According to rev-vdW-DF2 on r²SCAN+rVV10 geometries, one F atom on free-standing graphene with a divacancy rebuilt as three pentagons and three heptagons (remark: r2SCAN+rVV10 missed the one such barrier measured; bonds of the sheet break open; partly strain, at r2SCAN+rVV10's lattice constant) has an energy of the penetration transition state with respect to the isolated atom of 1.33 eV, an energy of the penetration transition state referenced to ½ F₂ of 2.50 eV and a transition-state energy for passing through, relative to an adatom on the pristine sheet of 3.22 eV.
At the RPBE-D3(0) on r²SCAN+rVV10 geometries level, one Se atom on free-standing monolayer h-BN with a 21.8° tilt boundary of pentagons and heptagons, with N-N bonds (the relaxed defect's two sides differ, and one is called the upper) (remark: r2SCAN+rVV10 missed the one such barrier measured; bonds of the sheet break open; partly strain, at r2SCAN+rVV10's lattice constant) shows an energy of the penetration transition state with respect to the isolated atom of 2.20 eV and a transition-state energy for passing through, relative to an adatom on the pristine sheet of 2.61 eV.
According to RPBE on r²SCAN+rVV10 geometries, Co adatom on a free-standing 1H-MoSe₂ monolayer with two neighbouring V_Se2 column vacancies, top and bottom Se missing in each (remark: the same calculation in r2SCAN+rVV10 missed its lab check; the path didn't fully converge) has a transition-state energy relative to the isolated atom, for passage through the sheet of -2.71 eV and an energy relative to an adatom on the pristine sheet at the transition state for passing through of -1.13 eV.
At the r²SCAN+rVV10 level, one Se atom on free-standing graphene with a divacancy (remark: r2SCAN+rVV10 missed the one such barrier measured; bonds of the sheet break open) shows an energy of the penetration transition state with respect to the isolated atom of -4.80 eV.